At the GGA-PBE level, Fe3Co2Pt [No. 164] (lattice fixed to that of Fe3Co2Ni) shows an electronic DOS in a window of about ±0.2 eV centered on the Fermi energy of 1.042 states/eV per atom, a spin polarisation near the Fermi level of -73.15 % and a largest on-site spin moment of 2.705 μB.
At the PET-MAD-S 1.6 (machine-learned potential) level, ordered Sc0.5In0.5N [No. 59] shows a G_Hill of 117.2 GPa, a Young's modulus (Voigt–Reuss–Hill average) of 292.2 GPa, a Poisson's ratio (Hill) of 0.247, a polycrystalline P-wave velocity of 7.304 km s⁻¹, a transverse sound velocity v_t of the polycrystalline aggregate of 4.235 km s⁻¹ and a Debye temperature from elastic constants of 612.4 K.
According to EAM (force field), NiAl2 [No. 164] has a volume of 13.4 Å³ per atom.
At the PET-OMat-S (machine-learned potential) level, Na2Pt [No. 194] shows a C44 of 8.08 GPa, a Poisson's ratio (Hill) of 0.337, a polycrystalline P-wave velocity of 2.651 km s⁻¹, a transverse sound velocity v_t of the polycrystalline aggregate of 1.315 km s⁻¹ and a Debye temperature from elastic constants of 157.6 K.